Crystal, Symmetry, System, Functional, Remark, Result
interstitial Cl in amorphous In-Ga-Zn oxide (In:Ga:Zn = 1:1:4), -, "at a site where it rests at charge -1 as a chloride ion, with Cl bonded to Zn at 2.38 Å, Zn at 2.83 Å, Fermi level at the conduction band minimum, against ½Cl2", DFT-r2SCAN, a learned potential made the glass; not checked against measurements; one site in one model, formation energy (charge -1) -1.61 eV
gas-phase ionizing electron–MnOCl₂ collision yielding Cl + MnOCl⁺ + 2e with the ion in a rearranged structure, -, -, CCSD(T)//ωB97X-D3(BJ), not checked against measurements; some of this molecule's thresholds have a large triples correction; spin-contaminated; a ground state's spin is unsure, thermochemical threshold energy at 0 K 12.91 eV
hexagonal tungsten carbide (WC), P6̄m2, hydrogen interstitial migration, DFT-r2SCAN, not checked against measurements, migration barrier for diffusion along [001] (without zero-point energy) 0.72 eV; migration barrier for diffusion along [001] (with zero-point energy) 0.60 eV
CoSi2, Fm-3m, "fluorite-type structure, in compression along [100], other stresses relaxed", DFT-r2SCAN, past the first instability in r2SCAN, "lowest phonon frequency (over a small supercell's wavevectors without the translations, negative if imaginary, at 14% compressive strain) 1.09 THz; lowest phonon frequency (over a small supercell's wavevectors without the translations, negative if imaginary, at 16% compressive strain) -1.45 THz; lowest phonon frequency (over a small supercell's wavevectors without the translations, negative if imaginary, at 18% compressive strain) -3.87 THz; lowest phonon frequency (over a small supercell's wavevectors without the translations, negative if imaginary, at 20% compressive strain) -5.68 THz; lowest phonon frequency (over a small supercell's wavevectors without the translations, negative if imaginary, at 30% compressive strain) -14.31 THz"